cubic CuFe5O8 (F-43m)
functional: r2SCAN+U
second-order elastic constant C11: 254 GPa
second-order elastic constant C12: 148 GPa
second-order elastic constant C44: 79.4 GPa

Ba4NiTc2O12 (R-3m)
functional: r2SCAN+U
electron effective mass mn* (density of states): 5.8 m_0
300 K effective density of conduction-band states NC: 3.5e+20 per cm³
energy separation to the next conduction band of the same spin: 0.03 eV
separation between the spin-up and spin-down conduction band minima: 0.02 eV
hole mass: 2.7 m_0
valence band DOS mass: 6.5 m_0

cubic Ba4Au (Pm-3m)
functional: DFT (r2SCAN)
first-neighbor distance r(Ba–Au): 3.28 Å
nearest-neighbour Ba–Ba distance: 4.64 Å

Sc5Ni3 (P63/mcm)
functional: DFT (r2SCAN)
Re(ε) at 633 nm: 2.3
imaginary permittivity ε″ at 633 nm: 17